Simulation summary

ZnMnO2F2 (Cmmm) / r²SCAN / density of states N(E) averaged over approximately EF ± 0.2 eV: 0.421 states/eV per atom / electron spin polarization in an energy window around EF: 92.53 % / highest spin magnetic moment among all atomic sites: 2.886 μB
In2Se (C2/m) / r²SCAN / density of states N(E) averaged over approximately EF ± 0.2 eV: 0.149 states/eV per atom
Ti2Ni2In (P4/mbm) / DFT-LDA / density of states N(E) averaged over approximately EF ± 0.2 eV: 0.658 states/eV per atom
VPtS2Se2 (Pm), on the lattice of TaPtS2Se2 / rev-vdW-DF2 / density of states N(E) averaged over approximately EF ± 0.2 eV: 0.413 states/eV per atom / electron spin polarization in an energy window around EF: 68.86 % / highest spin magnetic moment among all atomic sites: 1.060 μB
Ti3Mo5 (P4/mmm) / SG4 / density of states N(E) averaged over approximately EF ± 0.2 eV: 1.047 states/eV per atom
ScTa2Ga4 (I4/mmm), +1.5% biaxial strain in the (001) plane / GGA-PBEsol / density of states N(E) averaged over approximately EF ± 0.2 eV: 0.408 states/eV per atom / ΔE vs. the undeformed cell: 6.560 meV per atom / average in-plane normal stress (+ tensile, − compressive): 4.110 GPa
Nb3Co3Al2 (R32) / DFT-LDA / density of states N(E) averaged over approximately EF ± 0.2 eV: 0.823 states/eV per atom
Ni5Co2Sn (I4/mmm), at 10 GPa / SCAN+rVV10 / density of states N(E) averaged over approximately EF ± 0.2 eV: 0.738 states/eV per atom / electron spin polarization in an energy window around EF: -51.32 % / highest spin magnetic moment among all atomic sites: 1.946 μB